## gaseous GeH3(vinyl), name: vinylgermane
binary-encounter-Bethe (BEB) theory on Hartree-Fock orbitals with an ωB97M-V threshold results
remark: not checked against measurements
total electron-impact ionization cross section at the peak: 9.25 Å²
electron ionization (EI) cross-section peak energy: 66 eV

## gaseous TiCp(OMe)2, name: (cyclopentadienyl)dimethoxotitanium
binary-encounter-Bethe (BEB) theory on Hartree-Fock orbitals with an ωB97M-V threshold results
remark: not checked against measurements; Hartree-Fock's electronic state may differ from DFT's
total electron-impact ionization cross section at the peak: 23.2 Å²
electron ionization (EI) cross-section peak energy: 78 eV

## gaseous Zr(NH2)2(NMe2)2, name: diamidobis(dimethylamido)zirconium
binary-encounter-Bethe (BEB) theory on Hartree-Fock orbitals with an ωB97M-V threshold results
remark: not checked against measurements; Hartree-Fock's electronic state may differ from DFT's
total electron-impact ionization cross section at the peak: 25.1 Å²
electron ionization (EI) cross-section peak energy: 76 eV

## gaseous TiCl2(NH2)2, name: diamidodichlorotitanium
binary-encounter-Bethe (BEB) theory on Hartree-Fock orbitals with an ωB97M-V threshold results
remark: not checked against measurements; Hartree-Fock's electronic state may differ from DFT's
total electron-impact ionization cross section at the peak: 14.2 Å²
electron ionization (EI) cross-section peak energy: 76 eV

## gaseous SiMe2(NHtBu), name: (tert-butylamido)dimethylsilicon
binary-encounter-Bethe (BEB) theory on Hartree-Fock orbitals with an ωB97M-V threshold results
remark: not checked against measurements
total electron-impact ionization cross section at the peak: 22.0 Å²
electron ionization (EI) cross-section peak energy: 72 eV

## gaseous As(vinyl)2, name: divinylarsenic
binary-encounter-Bethe (BEB) theory on Hartree-Fock orbitals with an ωB97M-V threshold results
remark: not checked against measurements
total electron-impact ionization cross section at the peak: 13.5 Å²
electron ionization (EI) cross-section peak energy: 67 eV

## gaseous ClO3, name: chlorine trioxide
binary-encounter-Bethe (BEB) theory on Hartree-Fock orbitals with an ωB97M-V threshold results
remark: not checked against measurements
total electron-impact ionization cross section at the peak: 5.81 Å²
electron ionization (EI) cross-section peak energy: 106 eV

## gaseous Al(SiH3), name: (silyl)aluminium
binary-encounter-Bethe (BEB) theory on Hartree-Fock orbitals with an ωB97M-V threshold results
remark: not checked against measurements
total electron-impact ionization cross section at the peak: 9.29 Å²
electron ionization (EI) cross-section peak energy: 48 eV

## gaseous Si(OH)3(OMe), name: trihydroxy(methoxy)silane
binary-encounter-Bethe (BEB) theory on Hartree-Fock orbitals with an ωB97M-V threshold results
remark: not checked against measurements
total electron-impact ionization cross section at the peak: 11.5 Å²
electron ionization (EI) cross-section peak energy: 92 eV

## gaseous GaMe(tBu), name: (tert-butyl)(methyl)gallium
binary-encounter-Bethe (BEB) theory on Hartree-Fock orbitals with an ωB97M-V threshold results
remark: not checked against measurements
total electron-impact ionization cross section at the peak: 17.2 Å²
electron ionization (EI) cross-section peak energy: 72 eV

## gaseous RuEt, name: ethylruthenium
binary-encounter-Bethe (BEB) theory on Hartree-Fock orbitals with an ωB97M-V threshold results
remark: not checked against measurements; Hartree-Fock's electronic state may differ from DFT's; a species has a lower, rearranged form
total electron-impact ionization cross section at the peak: 12.2 Å²
electron ionization (EI) cross-section peak energy: 70 eV

## gaseous GaMe2(NH3), name: amminedimethylgallium
binary-encounter-Bethe (BEB) theory on Hartree-Fock orbitals with an ωB97M-V threshold results
remark: not checked against measurements
total electron-impact ionization cross section at the peak: 13.0 Å²
electron ionization (EI) cross-section peak energy: 70 eV

## gaseous SiI2, name: diiodosilylene
binary-encounter-Bethe (BEB) theory on Hartree-Fock orbitals with an ωB97M-V threshold results
remark: not checked against measurements
total electron-impact ionization cross section at the peak: 14.1 Å²
electron ionization (EI) cross-section peak energy: 52 eV

## gaseous OsO2F, name: fluorodioxoosmium
binary-encounter-Bethe (BEB) theory on Hartree-Fock orbitals with an ωB97M-V threshold results
remark: not checked against measurements; its ionization threshold is unsure; Hartree-Fock's electronic state may differ from DFT's
total electron-impact ionization cross section at the peak: 7.31 Å²
electron ionization (EI) cross-section peak energy: 104 eV

## gaseous SnCl4(py), name: tetrachloro(pyridine)tin
binary-encounter-Bethe (BEB) theory on Hartree-Fock orbitals with an ωB97M-V threshold results
remark: not checked against measurements
total electron-impact ionization cross section at the peak: 26.2 Å²
electron ionization (EI) cross-section peak energy: 74 eV

## gaseous Fe(PF3)3, name: tris(trifluorophosphine)iron
binary-encounter-Bethe (BEB) theory on Hartree-Fock orbitals with an ωB97M-V threshold results
remark: not checked against measurements; Hartree-Fock's electronic state may differ from DFT's
total electron-impact ionization cross section at the peak: 17.5 Å²
electron ionization (EI) cross-section peak energy: 116 eV